DFT results

Q: What does r²SCAN+rVV10 give for GeVTe3 (P-1)?
A: The V-projected spin moment magnitude from a calculation with spin-orbit coupling is 2.03 μ_B.

Q: What does r2SCAN meta-GGA give for Ga8 Pd3 Y3 (Immm, no. 71)?
A: The Y 4d electron count per atom (filled states) is 2.0, the EF-referenced center of mass of the occupied Y 4d partial DOS is -2.69 eV, the Pd 4d electron count per atom (filled states) is 9.2, the EF-referenced center of mass of the occupied Pd 4d partial DOS is -3.58 eV, the Ga 4s electron count per atom (filled states) is 1.0 and the EF-referenced center of mass of the occupied Ga 4s partial DOS is -7.06 eV.

Task: estimate the r²SCAN+rVV10 result for La3GaN (Imma).
Answer: Ga 4p electron count per atom (filled states) 2.3, EF-referenced center of mass of the occupied Ga 4p partial DOS -1.14 eV, N 2p electron count per atom (filled states) 3.9 and EF-referenced center of mass of the occupied N 2p partial DOS -3.11 eV

Q: What does HSE06 hybrid DFT give for Bi2 Fr1 Na2 Rb3 (P3m1, no. 156)?
A: The calculated smallest valence-to-conduction band separation at the same k-point is 0.33 eV and the calculated fundamental gap including spin–orbit effects is 0.00 eV.

Q: What does r2SCAN meta-GGA give for Ir2 Mg2 Si1 (P4/mbm, no. 127)?
A: The Ir 5d electron count per atom (filled states) is 8.4, the EF-referenced center of mass of the occupied Ir 5d partial DOS is -3.63 eV, the Si 3p electron count per atom (filled states) is 3.1 and the EF-referenced center of mass of the occupied Si 3p partial DOS is -5.04 eV.

Q: What does r2SCAN meta-GGA give for Cu1 Pb1 Sm1 (P6_3/mmc, no. 194)?
A: The average volume per atom is 24 A^3/atom.

Task: estimate the r²SCAN+rVV10 result for As1 Ge1 Rb1 (R3m, no. 160).
Answer: E_hull 58 meV per atom, atomisation energy per atom 3.03 eV per atom and theoretical density 4.53 g/cc

Task: estimate the r²SCAN+rVV10 shifted to the HSE06 gap result for C12H10ClFN2O2 (P-1, no. 2).
Answer: n∞ 1.79, high-frequency dielectric constant 3.19, 589 nm refractive index 1.84, static electronic birefringence 0.347, optical birefringence at 589 nm 0.406 and νd 18

Task: estimate the r²SCAN shifted to the HSE06 gap result for Nd2O3 (P-3m1) (remark: 4f levels left out).
Answer: photon energy hν at the 1 per micron onset of direct absorption 5.90 eV, calculated offset of the absorption onset above the band gap 0.64 eV, photon energy hν at the 10 per micron onset of direct absorption 6.05 eV, direct optical absorption coefficient α at λ = 589 nm 0.00 per μm and maximum theoretical PV efficiency for a 0.5-micrometer-thick absorber (direct absorption only) 0.0 %

Task: estimate the r2SCAN meta-GGA result for Ti2CrIr2AuAl2 (P-4m2).
Answer: g(EF) 0.47 per eV per atom

Q: What does r2SCAN meta-GGA give for Mg3 N4 Tc1 (Pmn2_1, no. 31)?
A: The average volume per atom is 13 A^3/atom.

Q: What does r²SCAN+rVV10 give for Ba1 La3 Te4 (Cmmm, no. 65)?
A: The mean net atomic charge of Ba from Bader analysis is 1.26 e, the mean net atomic charge of La from Bader analysis is 1.54 e and the mean net atomic charge of Te from Bader analysis is -1.47 e.

Task: estimate the r2SCAN meta-GGA result for Cu1 Mg2 Pt9 (P4/mmm, no. 123).
Answer: imaginary part of the interband dielectric function at 0.5 eV 73, imaginary part of the interband dielectric function at 0.75 eV 56, imaginary part of the interband dielectric function at 1 eV 58, imaginary part of the interband dielectric function at 1.25 eV 37, imaginary part of the interband dielectric function at 1.5 eV 29 and imaginary part of the interband dielectric function at 2 eV 20

Q: What does r²SCAN+rVV10 give for Au2 Rb2 Se1 Te1 (Amm2, no. 38)?
A: The ΔEf is -0.8 eV per atom.

Q: What does HSE06 hybrid DFT give for C4H2O4Pb (P21/c)?
A: The calculated Eg is 4.4 eV.

Q: What does r2SCAN meta-GGA give for B12 La1 Sc1 (P4/mmm, no. 123)?
A: The ħω_p is 4.57 eV, the vF,rms is 7.44 ×10⁵ m/s, the ρ·λ is 18.2 ×10⁻¹⁶ Ω m², the ωp,min is 4.06 eV, the ħω_p (max) is 4.81 eV and the ρ0λ along the best axis is 16.2 ×10⁻¹⁶ Ω m².

Q: What does r2SCAN meta-GGA give for Cu12 Ge3 Zn1 (P4/mmm, no. 123)?
A: The unscreened Drude plasma energy is 7.32 eV, the smallest principal Drude plasma energy ħω_p is 6.79 eV, the lowest plasmon frequency is 16.63 eV, the plasmonic quality factor −ε1/ε2 at 633 nm is 2.6, the absorptance averaged over the solar spectrum in the opaque limit is 21 % and the luminous transmittance T_lum for a 10 nm thin film is 44 %.

Task: estimate the r2SCAN meta-GGA result for Ag10 Ba1 La1 (Pmmm, no. 47).
Answer: distance between nearest silver atoms 2.80 angstrom, minimum La–Ag interatomic distance 3.24 angstrom and minimum Ba–Ag interatomic distance 3.35 angstrom

Task: estimate the r2SCAN meta-GGA result for Cu2 Fe1 S8 Zr3 (R-3m, no. 166).
Answer: EFG Vzz (Cu) 2.35 ×10²¹ V/m², ηQ(Cu) 0.00, magnitude of the Cu quadrupole coupling constant 12.5 MHz, max. NQR freq. (Cu) 6.25 MHz, EFG Vzz (Fe) -13.0 ×10²¹ V/m² and ηQ(Fe) 0.00

Q: What does r2SCAN meta-GGA give for Cu1 Zn5 Zr1 (P4/mmm, no. 123)?
A: The unscreened Drude plasma energy is 5.15 eV, the smallest principal Drude plasma energy ħω_p is 5.03 eV, the lowest plasmon frequency is 13.99 eV, the absorptance averaged over the solar spectrum in the opaque limit is 41 %, the luminous transmittance T_lum for a 10 nm thin film is 31 % and the energy width ΔE of the hyperbolic window is 0.00 eV.

Q: What does r2SCAN meta-GGA give for Ni1 Ru1 Ta1 Zn1 (F-43m, no. 216)?
A: The E_coh with spin-orbit coupling is 5.20 eV per atom.

Q: What does r2SCAN meta-GGA give for B1 Br2 O3 Rb1 Zn2 (R32, no. 155)?
A: The compression modulus is 35 GPa.

Q: What does r2SCAN meta-GGA give for Cr1 Nb2 W1 (P4/mmm, no. 123)?
A: The volume scaling exponent of the magnetic moment is 10.8 and the bulk modulus under hydrostatic loading is 180 GPa.

Q: What does r2SCAN meta-GGA give for As4 Hf2 Ni2 Pd2 Ti1 (Pm, no. 6)?
A: The EFG Vzz (Ti) is -0.76 ×10²¹ V/m², the ηQ(Ti) is 0.99, the magnitude of the Ti quadrupole coupling constant is 4.52 MHz and the max. NQR freq. (Ti) is 0.867 MHz.